Simulation summary

Within HSE06, hydrogen interstitial in low-density a-InGaZnO4 with a density of 4.75 g cm⁻³ (168-atom model no. 1, EF = E_CBM, chemical potential from ½H2) (remark: a learned potential made the glass; not checked against measurements) is found to have a min. E_f over sites (charge state +1) of -0.69 eV and a formation energy at the most stable site in charge state -1 (hydride only at charge -1) of 0.19 eV.